Within DFT-r2SCAN, Al1 C1 Ti2 [#166] is found to have a V/N of 13.9 Å³/atom.
Within vdW-DF-C09, Ba3Sr5Pb16 [Pm] (on the lattice of Ba3Sr5Sn16) is found to have an average DOS within approximately ±0.4 eV of the Fermi level of 0.467 states/eV per atom.
F6 Ge1 Ir1 [#148] was studied in DFT-r2SCAN (remark: without LO-TO splitting), where its maximum zone-center phonon frequency (no LO-TO splitting) equals 488 cm⁻¹.
Within r²SCAN+SOC, Ba1 Na1 O6 Ti2 [#123] is found to have an average DOS within approximately ±0.2 eV of the Fermi level of 0.498 states/eV per atom.
Within DFT-PBEsol, Mg2 S2 Se1 Te2 Zn3 [#8] is found to have a hole effective mass mh* harmonically averaged over directions of 0.515 m_e, a frequency of the highest optical mode at Γ in the computed cell of 347.4 cm⁻¹ and an energy of mixing ΔE_mix (reference states: Zn5S2SeTe2 and Mg5S2SeTe2, both in space group Cm) of 23.88 meV per atom.
Pb3 Pt2 Se2 Te3 [#160] was studied in DFT-PBEsol, where its V/N equals 25.7 Å³/atom.
Fe1 Ni1 Pt2 [#123] was studied in MACE-MPA-0 (machine-learned potential), where its formation enthalpy equals -0.21 eV per atom.
Hf2 S8 Se1 Te1 [#2] was studied in r²SCAN+D3(BJ), where its V/N equals 22.8 Å³/atom.